Simulation summary

Ba2SrAl2AsP3 (Cm); DFT-r2SCAN; calculated minimum vertical band gap 0.674 eV
Hf2Mn3Ir (R-3m), -2% biaxial strain in the (11-20) plane; SevenNet-0 (machine-learned potential) (remark: not the ground state; doubtful: it relaxed to a cell whose proportions differ from the given one's by over 8%); atomic volume 14.5 Å³ per atom
MgAg2GeSe4 (I-4); B1WC; calculated minimum vertical band gap 1.520 eV
Ba5 O15 Ta4 (P3̄m1), -0.8% uniaxial strain along [1-100]; DFT-HSE06 (remark: without LO-TO splitting); highest phonon wavenumber at q = 0 (without LO–TO splitting) 881 cm-1
Ag1 Hf2 Pd3 (P4mm); DFT-PBEsol; atomic volume 16.8 Å³ per atom
B1 Cu3 Mg1 (Pm3̄m); DFT-PBEsol; ΔHf 0.05 eV/atom
MgTiAuLi (F-43m); DFT-PBEsol; bulk modulus B0 93 GPa
Cu1 In1 Mg1 Pt1 (F4̄3m); DFT-HSE06; bulk modulus B0 115 GPa
Ga1 In5 S3 Se3 (P3m1), +2.25% biaxial strain in the (0001) plane; r2SCAN+D3(BJ) (remark: without LO-TO splitting); highest phonon wavenumber at q = 0 (without LO–TO splitting) 273 cm-1
Mo3 Ta1 Ti2 (P4mm); DFT (LDA); atomic volume 15.4 Å³ per atom
Sc2YGaN4 (R3m); r2SCAN+D3(BJ); hole effective mass mh* harmonically averaged over directions 0.671 m₀
Al2 Bi1 P1 (I4̄2d); DFT-r2SCAN; hole effective mass mh* harmonically averaged over directions 0.253 m₀
Al2 Ga3 N4 P1 (R3m); DFT-HSE06; density of states within about 0.2 eV of the Fermi energy 0.049 states/eV per atom
Ga1 Rh2 V1 (Fm3̄m); r2SCAN+SOC; magnetic moment per atom 0.49 μB per atom
Al5 As3 P1 Sb1 (Imm2); r2SCAN+D3(BJ)-ATM; calculated bandgap 1.39 eV
Ba2CaTaSe6 (C2/m); OFR2; atomic volume 28.1 Å³ per atom